crystal  symmetry  system  method  remark  result
Re6CN  P-6m2  -  Meep, on r2SCAN  -  polarization extinction ratio (PER) of the wire grid at 365 nm 36.3 dB; WGP transmission T (λ = 365 nm) 65 %
Sc6SbS4  Cmcm  -  Meep, on r2SCAN  -  polarization extinction ratio (PER) of the wire grid at 365 nm 13.3 dB; WGP transmission T (λ = 365 nm) 65 %
AgScTe2  P3m1  -  Meep, on r2SCAN+rVV10 with the gap of HSE06  -  polarization extinction ratio (PER) of the wire grid at 365 nm 22.7 dB; WGP transmission T (λ = 365 nm) 69 %
Ag3PbGe4P6  Fmm2  -  Meep, on r2SCAN with the gap of HSE06  -  polarization extinction ratio (PER) of the wire grid at 365 nm 55.9 dB; WGP transmission T (λ = 365 nm) 59 %
Bi3Ir8Sb5Se6S2  P1  -  Meep, on r2SCAN with the gap of HSE06  -  polarization extinction ratio (PER) of the wire grid at 365 nm 64.1 dB; WGP transmission T (λ = 365 nm) 57 %
RhVO4  P43  -  Meep, on r2SCAN+U with the gap of HSE06  -  polarization extinction ratio (PER) of the wire grid at 365 nm 23.9 dB; WGP transmission T (λ = 365 nm) 66 %
CuGe3Si  P-3m1  gap: HSE06, wavelength: 365, period: 100, width: 30, height: 150  Meep, on r2SCAN  -  polarization extinction ratio (PER) of the wire grid at 365 nm 43.1 dB; WGP transmission T (λ = 365 nm) 61 %
BiWO2  P2/c  -  Meep, on r2SCAN  -  polarization extinction ratio (PER) of the wire grid at 365 nm 19.5 dB; WGP transmission T (λ = 365 nm) 65 %
W3MoReC5  Pm  -  Meep, on r2SCAN  -  polarization extinction ratio (PER) of the wire grid at 365 nm 59.6 dB; WGP transmission T (λ = 365 nm) 57 %
CaBi6S4  P-3m1  gap: HSE06, wavelength: 365, period: 100, width: 30, height: 150  Meep, on r2SCAN  -  polarization extinction ratio (PER) of the wire grid at 365 nm 48.3 dB; WGP transmission T (λ = 365 nm) 60 %
IrTeSe  Pnma  -  Meep, on r2SCAN+rVV10 with the gap of HSE06  -  polarization extinction ratio (PER) of the wire grid at 365 nm 53.8 dB; WGP transmission T (λ = 365 nm) 59 %
Ta2Ni4Pt  C2/m  -  Meep, on r2SCAN  -  polarization extinction ratio (PER) of the wire grid at 365 nm 41.4 dB; WGP transmission T (λ = 365 nm) 64 %
RbSrFe4P4  P4/mmm  -  Meep, on r2SCAN  -  polarization extinction ratio (PER) of the wire grid at 365 nm 16.2 dB; WGP transmission T (λ = 365 nm) 63 %
Ga4Bi3Sb  I-42m  -  Meep, on r2SCAN  -  polarization extinction ratio (PER) of the wire grid at 365 nm 52.5 dB; WGP transmission T (λ = 365 nm) 59 %
half-Heusler LiCdSb  -  gap: HSE06, wavelength: 365, period: 100, width: 30, height: 150  Meep, on r2SCAN with the gap of HSE06  -  polarization extinction ratio (PER) of the wire grid at 365 nm 37.8 dB; WGP transmission T (λ = 365 nm) 60 %
NaCoRh2O5  Cmcm  -  Meep, on r2SCAN+U with the gap of HSE06  -  polarization extinction ratio (PER) of the wire grid at 365 nm 14.3 dB; WGP transmission T (λ = 365 nm) 75 %
Ca3ScGe4  Pmm2  gap: HSE06, wavelength: 365, period: 100, width: 30, height: 150  Meep, on r2SCAN  -  polarization extinction ratio (PER) of the wire grid at 365 nm 31.2 dB; WGP transmission T (λ = 365 nm) 65 %
TiO  P-62m  -  Meep, on r2SCAN+U  -  polarization extinction ratio (PER) of the wire grid at 365 nm 25.6 dB; WGP transmission T (λ = 365 nm) 66 %
Co4RuBe20Al4Si  R3m  gap: own, wavelength: 365, period: 100, width: 30, height: 150  Meep, on r2SCAN with the gap of VASP's r2SCAN  -  polarization extinction ratio (PER) of the wire grid at 365 nm 53.2 dB; WGP transmission T (λ = 365 nm) 59 %
half-Heusler ScPtSb  F-43m  -  Meep, on r2SCAN with the gap of HSE06  -  polarization extinction ratio (PER) of the wire grid at 365 nm 39.8 dB; WGP transmission T (λ = 365 nm) 63 %
half-Heusler ScPtBi  -  gap: HSE06, wavelength: 365, period: 100, width: 30, height: 150  an index that was given by hand  with an index that was given by hand  polarization extinction ratio (PER) of the wire grid at 365 nm 35.8 dB; WGP transmission T (λ = 365 nm) 64 %; film n at 365 nm 3.12; thin-film extinction coefficient (k) at λ = 365 nm 2.50
NiAu6  R-3m  -  Meep, on r2SCAN  -  polarization extinction ratio (PER) of the wire grid at 365 nm 17.0 dB; WGP transmission T (λ = 365 nm) 61 %
C49 HfSi2  -  -  Meep, on r2SCAN+D4  -  polarization extinction ratio (PER) of the wire grid at 365 nm 42.4 dB; WGP transmission T (λ = 365 nm) 62 %
Bi25FeO39  P1  -  Meep, on r2SCAN+U with the gap of HSE06  -  polarization extinction ratio (PER) of the wire grid at 365 nm 0.6 dB; WGP transmission T (λ = 365 nm) 96 %
Ta3WSe2  P4mm  gap: HSE06, wavelength: 365, period: 100, width: 30, height: 150  Meep, on r2SCAN  -  polarization extinction ratio (PER) of the wire grid at 365 nm 28.6 dB; WGP transmission T (λ = 365 nm) 65 %
TiTaRe2  P3m1  -  Meep, on r2SCAN  -  polarization extinction ratio (PER) of the wire grid at 365 nm 39.7 dB; WGP transmission T (λ = 365 nm) 65 %
Ta5Re4Ni  P4/m  gap: HSE06, wavelength: 365, period: 100, width: 30, height: 150  Meep, on r2SCAN  -  polarization extinction ratio (PER) of the wire grid at 365 nm 44.4 dB; WGP transmission T (λ = 365 nm) 62 %
La4Al4Ge6Si12O13  Immm  -  Meep, on r2SCAN with the gap of HSE06  -  polarization extinction ratio (PER) of the wire grid at 365 nm 21.1 dB; WGP transmission T (λ = 365 nm) 66 %
CaPb4Se5  I4/m  gap: HSE06, wavelength: 365, period: 100, width: 30, height: 150  an index that was given by hand  a lower bound, with an index that was given by hand  polarization extinction ratio (PER) of the wire grid at 365 nm 67.6 dB
alpha-WSi2  -  gap: HSE06, wavelength: 365, period: 100, width: 30, height: 150  an index that was given by hand  with an index that was given by hand  polarization extinction ratio (PER) of the wire grid at 365 nm 62.6 dB; WGP transmission T (λ = 365 nm) 58 %; film n at 365 nm 4.02; thin-film extinction coefficient (k) at λ = 365 nm 2.39
OsCuAl3  P3m1  -  Meep, on r2SCAN  -  polarization extinction ratio (PER) of the wire grid at 365 nm 22.1 dB; WGP transmission T (λ = 365 nm) 65 %
LuHf3NiRh3Bi4  R3m  -  Meep, on r2SCAN with the gap of HSE06  -  polarization extinction ratio (PER) of the wire grid at 365 nm 50.3 dB; WGP transmission T (λ = 365 nm) 60 %